Computed values

zinc-blende gallium monophosphide, iridium on the gallium site (Ir_Ga) by r2SCAN → Bader charge on Ir for defect charge state q = +2 -0.13 e, Bader charge on Ir for defect charge state q = +1 -0.15 e, Bader charge on Ir for defect charge state q = 0 -0.21 e, Bader charge on Ir for defect charge state q = -1 -0.28 e
hexagonal indium mononitride, iridium on the indium site (Ir_In) by r2SCAN → Bader charge on Ir for defect charge state q = +3 1.45 e, Bader charge on Ir for defect charge state q = +2 1.32 e